Calculated properties

[HSE06 hybrid DFT] interstitial C inside the layer in free-standing monolayer 1T-HfS2 (remark: the same atoms are lower as another defect; such sites, shapes and spins missed their lab check): net spin moment (charge +2) = 0.0 μB, distance from the C atom to its nearest neighbour, S (charge +2) = 1.81 Å, Bader charge of the C atom (charge +2) = -0.56 e, net spin moment (charge +1) = 1 μB, distance from the C atom to its nearest neighbour, S (charge +1) = 1.71 Å, Bader charge of the C atom (charge +1) = -0.92 e
[HSE06 hybrid DFT] N vacancy with added 2 H near the interface of SiO2 on GaN(1-100), 0.5 Å from interface 1 on the GaN side (remark: one site in one model; the defect moves or rebonds away from this site): net spin moment (charge state 0) = 1 μB, largest Hirshfeld spin of one atom, on Ga (charge state 0) = 0.53 μB
[HSE06 hybrid DFT] Br on S's site in free-standing monolayer 1T-ZrS2 (remark: a carrier spreads over the cell; such sites, shapes and spins missed their lab check): net spin moment (charge 0) = 1 μB, distance from the Br atom to its nearest neighbour, Zr (charge 0) = 2.87 Å, Bader charge of the Br atom (charge 0) = -0.66 e
[HSE06 hybrid DFT] a C dangling bond (backed by three Si) near the interface of SiO2 on the polar faces of 4H-SiC (model 3), 0.9 Å into the 4H-SiC from interface 2, the C face, (000-1), of 4H-SiC against SiO2 (remark: one site in one model): net spin moment (charge state +1) = 0.00 μB, length of the C atom's shortest bond, to Si (charge state +1) = 1.871 Å, intrinsic atomic orbital (IAO) charge of the C atom (charge state +1) = -0.57 e
[HSE06 hybrid DFT] O vacancy near the interface of m-HfO₂(001) on a-SiO₂, 2.5 Å from interface 1 on the m-HfO₂ side, 4-fold Hf-coordinated site (remark: one site in one model): net spin moment (charge state -1) = 1 μB, shortest distance across the vacancy, Hf-Hf (charge state -1) = 3.24 Å, largest Hirshfeld spin of one atom, on Hf (charge state -1) = 0.32 μB
[HSE06 hybrid DFT] near-interfacial V_O defect with one N atom added, a-SiO₂ on a-InGaZnO₄, model #2, a-InGaZnO₄ side of interface 1, d = 6.6 Å (remark: one site in one model): net spin moment (charge state +4) = 1 μB, length of the N atom's shortest bond, to O (charge state +4) = 1.314 Å, intrinsic atomic orbital (IAO) charge of the N atom (charge state +4) = 0.08 e, largest Hirshfeld spin of one atom, on N (charge state +4) = 0.61 μB
[HSE06 hybrid DFT] near-interface N-Ga3 dangling bond for HfO₂ on GaN(0001), interface 2 (HfO₂ on N-polar GaN(000-1)), 1.3 Å into the GaN (remark: one site in one model; the defect moves or rebonds away from this site): net spin moment (charge state +1) = 0.00 μB, length of the N atom's shortest bond, to O (charge state +1) = 1.478 Å, intrinsic atomic orbital (IAO) charge of the N atom (charge state +1) = -0.47 e
[HSE06-D3(BJ) on r2SCAN+rVV10 geometries] one C atom on free-standing monolayer h-BN with a divacancy, at the top of the permeation barrier (remark: the top is a crossing of two spin states, not a saddle): net spin moment = 2 μB, computed gap between the filled and empty levels at Γ (in a periodic sheet of 70 atoms) = 1.35 eV
[HSE06 hybrid DFT] free-standing 2H-MoTe₂ monolayer with an adsorbed Hf atom (remark: the same atoms are lower as another defect; the spin is unsure; such sites, shapes and spins missed their lab check): net spin moment (charge 0) = 4 μB
[HSE06 hybrid DFT] W on Mo's site beside an adatom of H in free-standing monolayer 2H-MoS2 (remark: such sites, shapes and spins missed their lab check): net spin moment (charge +1) = 0.0 μB, distance from the W atom to its nearest neighbour, S (charge +1) = 2.38 Å, Bader charge of the W atom (charge +1) = 1.48 e, distance from the H atom to its nearest neighbour, S (charge +1) = 1.35 Å, height of the H atom above the sheet's outer atomic plane (charge +1) = 1.26 Å, Bader charge of the H atom (charge +1) = 0.11 e
[HSE06 hybrid DFT] O vacancy near the interface of HfO₂/SiO₂ on the Si(001) substrate, in amorphous HfO₂, 2.7 Å from the first SiO₂/HfO₂ interface (interface 2), site coordinated by 3 Hf (remark: one site in one model): net spin moment (charge state 0) = 0.00 μB, shortest distance across the vacancy, Hf-Hf (charge state 0) = 3.23 Å
[HSE06 hybrid DFT] near-interface oxygen vacancy in a-Al₂O₃/a-In₃GaZn₂O₈, site with 2 Ga and 1 Zn neighbors in amorphous In₃GaZn₂O₈, 2.3 Å away from interface 1 (remark: one site in one model): net spin moment (charge state +1) = 1 μB, shortest distance across the vacancy, Ga-Zn (charge state +1) = 2.83 Å, largest Hirshfeld spin of one atom, on Ga (charge state +1) = 0.34 μB
[HSE06 hybrid DFT] interstitial H near the interface of SiO2 on Si(001) under 1.5% biaxial compression, 8.3 Å into the Si from interface 1, bonded to 2 Si at charge +1, bonded to 1 Si at charge -1 (remark: one site in one model): net spin moment (charge state +1) = 0.00 μB, length of the H atom's shortest bond, to Si (charge state +1) = 1.585 Å, intrinsic atomic orbital (IAO) charge of the H atom (charge state +1) = -0.12 e
[HSE06 hybrid DFT] a Ge vacancy near the interface of pseudomorphic Si0.75Ge0.25 on Si(001), 0.7 Å into the Si0.75Ge0.25 from interface 1, at a site bonded to 4 Si (remark: one site in one model; the defect moves or rebonds away from this site): net spin moment (charge state -1) = 1 μB, shortest distance across the vacancy, Si-Si (charge state -1) = 2.37 Å, largest Hirshfeld spin of one atom, on Si (charge state -1) = 0.29 μB
[HSE06+D3(BJ)] S vacancy near the a-Al₂O₃/monolayer-MoS₂ interface, 1.5 Å into monolayer MoS₂ from interface 2, site bonded to 3 Mo (remark: one site in one model): net spin moment (charge state 0) = 0.00 μB, shortest distance across the vacancy, Mo-Mo (charge state 0) = 3.08 Å
[HSE06 hybrid DFT] oxygen-vacancy–nitrogen complex near the interface of an amorphous Al₂O₃ film on amorphous InGaZnO₄, a-InGaZnO₄ side of interface 2, d = 1.6 Å (remark: one site in one model): net spin moment (charge state +1) = 0.00 μB, length of the N atom's shortest bond, to O (charge state +1) = 1.503 Å, intrinsic atomic orbital (IAO) charge of the N atom (charge state +1) = -0.89 e
[HSE06 hybrid DFT] V_O with 2 added H near the a-HfO₂/a-In₂O₃ interface, a-In₂O₃ side of interface 1, d = 0.6 Å (remark: one site in one model; the passivant doesn't stay bonded at the defect): net spin moment (charge state +4) = 0.00 μB
[HSE06 hybrid DFT] substitutional W on the Te site in freestanding 2H-WTe₂ monolayer (remark: such sites, shapes and spins missed their lab check): net spin moment (charge +1) = 1 μB, net spin moment (charge 0) = 0.0 μB, net spin moment (charge -1) = 1 μB
[HSE06 hybrid DFT] Ge dangling bond with two Ge back bonds and one O back bond near the Ge(001)/Al₂O₃ interface after H addition, depth 0.8 Å in the Ge, upper (001) face against Al₂O₃, interface 1 (remark: one site in one model): net spin moment (charge state 0) = 0.00 μB
[HSE06 hybrid DFT] Si dangling bond (backed by three N) with added H near the interface of SiO2 on Si3N4, a-Si₃N₄ side of interface 1, d = 6.8 Å (remark: one site in one model): net spin moment (charge state 0) = 0.00 μB
[r2SCAN+rVV10] isolated Ta atom on defective free-standing ML 1T-SnS₂ (one V_S, upper S sublayer), landing site when arriving from above: net spin moment = 1 μB
[HSE06 hybrid DFT] Si vacancy defect near the (001) Si/Si₄O₅N₂ interface, depth 1.8 Å in Si (interface 2), site coordinated by 4 Si (remark: one site in one model): net spin moment (charge state -1) = 1 μB, shortest distance across the vacancy, Si-Si (charge state -1) = 3.33 Å, largest Hirshfeld spin of one atom, on Si (charge state -1) = 0.31 μB
[HSE06 hybrid DFT] oxygen interstitial close to the amorphous Al₂O₃/amorphous InGa₃Zn₂O₈ interface, distance to interface 2 = 2.9 Å, in a-Al₂O₃, CN(O) = 2 at q = +2, CN(Al) = 3 at q = -2 (remark: one site in one model): net spin moment (charge state 0) = 0.00 μB, length of the O atom's shortest bond, to O (charge state 0) = 1.459 Å, intrinsic atomic orbital (IAO) charge of the O atom (charge state 0) = -0.45 e
[HSE06+D3(BJ)] O vacancy with added F near the interface of amorphous HfO2 on monolayer WSe2, a-HfO₂ side of interface 1, d = 2.0 Å (remark: one site in one model): net spin moment (charge state +1) = 0.00 μB, length of the F atom's shortest bond, to Hf (charge state +1) = 1.941 Å, intrinsic atomic orbital (IAO) charge of the F atom (charge state +1) = -0.53 e